DFT results

According to r²SCAN, PdIn in P6_3/mmc, hexagonal has a min. optical phonon freq. at Γ (imag. as negative) of 122.1 cm⁻¹.
According to r2SCAN+D4, BaHBrCl in Pm, monoclinic (+1% biaxial strain in the (001) plane, other dimensions held) (remark: without LO-TO splitting) has a maximum zone-center phonon frequency (no LO-TO splitting) of 4341 cm⁻¹.
At the LDA level, Ni2Al in I4/mmm shows a calculated energy gap of 0.00 eV.
According to r²SCAN, Ti2NiPd5 in I4/mmm, tetragonal has a formation energy of -0.59 eV/atom.
At the LDA level, NaBeAs in P-6m2, hexagonal shows a min. optical phonon freq. at Γ (imag. as negative) of 135.6 cm⁻¹.
According to Hartree-Fock, NaRhTe2 in R3m, rhombohedral has an atomic volume of 27.6 A^3/atom.
According to PBEsol, NbIrPb in F-43m, cubic (on the lattice of NbIrSn) has a calculated energy gap of 0.74 eV.
At the HSEsol level, Pd5GaP in P4/mmm, tetragonal shows a calculated energy gap of 0.00 eV.
At the r2SCAN-L level, HfNb3C4 in Cmmm, orthorhombic shows a formation energy of -0.79 eV/atom.
According to PBEsol, MoPd2 in Cmcm, orthorhombic has a resistivity ρ at 300 K of 16.2 uOhm cm.
At the rSCAN level, CoAg3C6As6 in P-31m (remark: doubtful: it includes the strain energy of another functional's geometry) shows a formation energy of 1.34 eV/atom.
At the AK13 level, Na2Li2SSe in P4mm, tetragonal (remark: doubtful) shows an electron effective mass of 0.56 m₀.